First-principles data

PET-OMat-S (machine-learned potential) gives Pd2AgSb (P4/mmm) (remark: doubtful: it relaxed to a cell whose proportions differ from the given one's by over 8%) an enthalpy of formation of -0.26 eV atom⁻¹. PBEsol predicts that Cu5Ge (C2/m) has a volume per atom of 11.8 Å³ per atom. r2SCAN+rVV10 gives Pb2W2S5Se3 (P3m1) (at 2 GPa) a density of states N(E) averaged over approximately E_F ± 0.4 eV of 0.395 states/eV per atom. HISS predicts that PtV2SnS8 (platinum vanadium tin sulfide) (P2/m) has a computed band gap of 0.00 eV.